Computed values

Within DFT-r2SCAN, orthorhombic Ca2AsN3 (Cmce) is found to have an electron density-of-states effective mass of 0.88 mₑ, a conduction band effective density of states Nc at 300 K of 2.1e+19 cm^-3, a gap to the next-higher conduction band of 0.06 eV, a mh* of 0.93 mₑ, an effective hole mass for density of states calculations of 2.4 mₑ and a valence band effective density of states Nv at 300 K of 9.4e+19 cm^-3. Within DFT-r2SCAN, rhombohedral LaSc(BO3)2 (R-3) is found to have an electron density-of-states effective mass of 19 mₑ, a conduction band effective density of states Nc at 300 K of 2e+21 cm^-3, a gap to the next-higher conduction band of 0.01 eV, a mh* of 2.8 mₑ, an effective hole mass for density of states calculations of 5.8 mₑ and a valence band effective density of states Nv at 300 K of 3.5e+20 cm^-3. TiF4 (I4/mmm) was studied in r2SCAN+rVV10, where its electron density-of-states effective mass equals 3.8 mₑ, its conduction band effective density of states Nc at 300 K equals 1.9e+20 cm^-3, its gap to the next-higher conduction band equals 1.23 eV, its mh* equals 3.4 mₑ, its effective hole mass for density of states calculations equals 9.2 mₑ and its valence band effective density of states Nv at 300 K equals 7e+20 cm^-3. Within r2SCAN+U, NaFe(SeO3)2 (Pnma) is found to have an electron density-of-states effective mass of 16 mₑ, a conduction band effective density of states Nc at 300 K of 1.5e+21 cm^-3, an energy of the next same-spin conduction band above the lowest conduction band of 0.00 eV, a mh* of 4.5 mₑ, an effective hole mass for density of states calculations of 7.2 mₑ and a valence band effective density of states Nv at 300 K of 4.9e+20 cm^-3. orthorhombic cobalt phosphosulfide (Pca21) was studied in DFT-r2SCAN, where its electron density-of-states effective mass equals 3.9 mₑ, its conduction band effective density of states Nc at 300 K equals 1.9e+20 cm^-3, its gap to the next-higher conduction band equals 0.02 eV, its mh* equals 0.61 mₑ, its effective hole mass for density of states calculations equals 2.8 mₑ and its valence band effective density of states Nv at 300 K equals 1.2e+20 cm^-3. rhombohedral Na4SrSi3O9 (R32) was studied in DFT-r2SCAN, where its electron density-of-states effective mass equals 0.47 mₑ, its conduction band effective density of states Nc at 300 K equals 8.1e+18 cm^-3, its gap to the next-higher conduction band equals 2.96 eV, its mh* equals 11 mₑ, its effective hole mass for density of states calculations equals 15 mₑ and its valence band effective density of states Nv at 300 K equals 1.4e+21 cm^-3. monoclinic NaMnP2O7 (P21) was studied in r2SCAN+U, where its electron density-of-states effective mass equals 7.4 mₑ, its conduction band effective density of states Nc at 300 K equals 5.1e+20 cm^-3, its energy of the next same-spin conduction band above the lowest conduction band equals 0.00 eV, its ΔE from CBM to opposite-spin CBM equals 2.18 eV, its mh* equals 3.6 mₑ and its effective hole mass for density of states calculations equals 3.9 mₑ. monoclinic NaUBrCl4 (C2/m) was studied in r2SCAN+U, where its electron density-of-states effective mass equals 12 mₑ, its conduction band effective density of states Nc at 300 K equals 1.1e+21 cm^-3, its energy of the next same-spin conduction band above the lowest conduction band equals 0.01 eV, its ΔE from CBM to opposite-spin CBM equals 0.97 eV, its mh* equals 23 mₑ and its effective hole mass for density of states calculations equals 11 mₑ. orthorhombic C5H5Br2N3 (Pbcn) was studied in r2SCAN+rVV10, where its electron density-of-states effective mass equals 4.8 mₑ, its conduction band effective density of states Nc at 300 K equals 2.7e+20 cm^-3, its gap to the next-higher conduction band equals 0.00 eV, its mh* equals 2.9 mₑ, its effective hole mass for density of states calculations equals 6.1 mₑ and its valence band effective density of states Nv at 300 K equals 3.7e+20 cm^-3. Mn3Fe2Cr(PO4)6 (P1) was studied in r2SCAN+U, where its electron density-of-states effective mass equals 1.7 mₑ, its conduction band effective density of states Nc at 300 K equals 5.6e+19 cm^-3, its energy of the next same-spin conduction band above the lowest conduction band equals 0.26 eV, its ΔE from CBM to opposite-spin CBM equals 1.51 eV, its effective hole mass for density of states calculations equals 16 mₑ and its valence band effective density of states Nv at 300 K equals 1.7e+21 cm^-3. Within r2SCAN+rVV10, orthorhombic K3NbS4 (Pnma) is found to have an electron density-of-states effective mass of 2.9 mₑ, a conduction band effective density of states Nc at 300 K of 1.2e+20 cm^-3, a gap to the next-higher conduction band of 0.02 eV, a mh* of 2.6 mₑ, an effective hole mass for density of states calculations of 2.4 mₑ and a valence band effective density of states Nv at 300 K of 9.4e+19 cm^-3. monoclinic PbCu2F6 (C2/m) was studied in DFT-r2SCAN, where its electron density-of-states effective mass equals 15 mₑ, its conduction band effective density of states Nc at 300 K equals 1.5e+21 cm^-3, its energy of the next same-spin conduction band above the lowest conduction band equals 0.00 eV, its mh* equals 20 mₑ, its effective hole mass for density of states calculations equals 18 mₑ and its valence band effective density of states Nv at 300 K equals 2e+21 cm^-3. monoclinic calcium stannate (P21/c) was studied in DFT-r2SCAN, where its electron density-of-states effective mass equals 0.38 mₑ, its conduction band effective density of states Nc at 300 K equals 5.9e+18 cm^-3, its gap to the next-higher conduction band equals 2.58 eV, its mh* equals 4.9 mₑ, its effective hole mass for density of states calculations equals 10 mₑ and its valence band effective density of states Nv at 300 K equals 8.2e+20 cm^-3. Within r2SCAN+rVV10, KZnPuTe3 (Cmcm) is found to have an electron density-of-states effective mass of 4.9 mₑ, a conduction band effective density of states Nc at 300 K of 2.7e+20 cm^-3, an energy of the next same-spin conduction band above the lowest conduction band of 0.02 eV, a ΔE from CBM to opposite-spin CBM of 1.09 eV, a mh* of 0.50 mₑ and an effective hole mass for density of states calculations of 0.42 mₑ. Within r2SCAN+U+rVV10, CsAgNiCl6 (P312) is found to have an electron density-of-states effective mass of 13 mₑ, a conduction band effective density of states Nc at 300 K of 1.2e+21 cm^-3, an energy of the next same-spin conduction band above the lowest conduction band of 0.03 eV, a mh* of 6.4 mₑ, an effective hole mass for density of states calculations of 12 mₑ and a valence band effective density of states Nv at 300 K of 1e+21 cm^-3. Within r2SCAN+U+rVV10, Rb3V2Br9 (P63/mmc) is found to have an electron density-of-states effective mass of 0.96 mₑ, a conduction band effective density of states Nc at 300 K of 2.3e+19 cm^-3, an energy of the next same-spin conduction band above the lowest conduction band of 0.00 eV, a ΔE from CBM to opposite-spin CBM of 1.14 eV, a mh* of 3.7 mₑ and an effective hole mass for density of states calculations of 3.9 mₑ. Within DFT-r2SCAN, orthorhombic K3GdGe3O8(OH)2 (Pnma) is found to have an electron density-of-states effective mass of 0.33 mₑ, a conduction band effective density of states Nc at 300 K of 4.9e+18 cm^-3, an energy of the next same-spin conduction band above the lowest conduction band of 0.68 eV, a ΔE from CBM to opposite-spin CBM of 0.05 eV, a mh* of 2.9 mₑ and an effective hole mass for density of states calculations of 4.9 mₑ. Within DFT-r2SCAN, MnNpO4(OH)2 (P-1) is found to have an electron density-of-states effective mass of 18 mₑ, a conduction band effective density of states Nc at 300 K of 2e+21 cm^-3, an energy of the next same-spin conduction band above the lowest conduction band of 0.28 eV, a ΔE from CBM to opposite-spin CBM of 0.10 eV, a mh* of 0.83 mₑ and an effective hole mass for density of states calculations of 0.88 mₑ. monoclinic YVF5 (C2/c) was studied in r2SCAN+U, where its electron density-of-states effective mass equals 0.64 mₑ, its conduction band effective density of states Nc at 300 K equals 1.3e+19 cm^-3, its energy of the next same-spin conduction band above the lowest conduction band equals 0.77 eV, its effective hole mass for density of states calculations equals 38 mₑ, its valence band effective density of states Nv at 300 K equals 5.8e+21 cm^-3 and its splitting between the top valence band and the next same-spin band equals 0.01 eV. Within r2SCAN+rVV10, tetragonal Rb2TcBr5Cl (I4mm) is found to have an electron density-of-states effective mass of 2.9 mₑ, a conduction band effective density of states Nc at 300 K of 1.2e+20 cm^-3, an energy of the next same-spin conduction band above the lowest conduction band of 0.09 eV, a mh* of 1.9 mₑ, an effective hole mass for density of states calculations of 4.6 mₑ and a valence band effective density of states Nv at 300 K of 2.4e+20 cm^-3. trigonal HgTiMoO6 (P3) was studied in DFT-r2SCAN, where its electron density-of-states effective mass equals 1.8 mₑ, its conduction band effective density of states Nc at 300 K equals 6e+19 cm^-3, its gap to the next-higher conduction band equals 0.86 eV, its mh* equals 1.2 mₑ, its effective hole mass for density of states calculations equals 3.5 mₑ and its valence band effective density of states Nv at 300 K equals 1.6e+20 cm^-3. orthorhombic ZnNiF4 (Cmmm) was studied in r2SCAN+U, where its electron density-of-states effective mass equals 0.48 mₑ, its conduction band effective density of states Nc at 300 K equals 8.3e+18 cm^-3, its energy of the next same-spin conduction band above the lowest conduction band equals 0.50 eV, its mh* equals 2.1 mₑ, its effective hole mass for density of states calculations equals 2.1 mₑ and its valence band effective density of states Nv at 300 K equals 7.4e+19 cm^-3. Within r2SCAN+rVV10, monoclinic K3YBi2S6 (C2/m) is found to have an electron density-of-states effective mass of 1.1 mₑ, a conduction band effective density of states Nc at 300 K of 3e+19 cm^-3, a gap to the next-higher conduction band of 0.96 eV, a mh* of 1.1 mₑ, an effective hole mass for density of states calculations of 7.3 mₑ and a valence band effective density of states Nv at 300 K of 5e+20 cm^-3. Within r2SCAN+rVV10, triclinic C9H14N4O (P-1) is found to have an electron density-of-states effective mass of 10 mₑ, a conduction band effective density of states Nc at 300 K of 7.9e+20 cm^-3, a gap to the next-higher conduction band of 0.00 eV, a mh* of 14 mₑ, an effective hole mass for density of states calculations of 13 mₑ and a valence band effective density of states Nv at 300 K of 1.1e+21 cm^-3.